tetragonal CoCuAuNi2 in P4mm (+0.8% biaxial strain in the (001) plane) was studied in GGA-PBEsol, where its strain normal to the (001) plane equals -1.364 %.

Within r²SCAN+D3(BJ), NbSiSe in P4/nmm (-0.8% biaxial strain in the (001) plane) is found to have a strain normal to the (001) plane of 0.822 %.

Within r²SCAN, tetragonal Nb2MoRu4Ag in P4/mmm (-2% biaxial strain in the (001) plane) is found to have a strain normal to the (001) plane of 3.866 %.

Within HSE, tetragonal Rb2MgMnF6 in P4/mmm (+1.5% biaxial strain in the (001) plane) (remark: not the ground state) is found to have a strain normal to the (001) plane of -1.066 %.

Within r²SCAN, tetragonal NbCo4Al3 in I4/mmm (-1% biaxial strain in the (001) plane) is found to have a strain normal to the (001) plane of 0.902 %.

Within HSE, tetragonal AgGa2PSe2 in I-4m2 (-0.5% biaxial strain in the (001) plane) is found to have a strain normal to the (001) plane of 0.516 %.

triclinic MgIn7La4Pt2Li2 in P1 (-1.5% biaxial strain in the (001) plane) was studied in r²SCAN, where its strain normal to the (001) plane equals 1.321 %.

Within HSE, Be2Cd3SSe4 in I-4m2 (+1.5% biaxial strain in the (001) plane) is found to have a strain normal to the (001) plane of -1.602 %.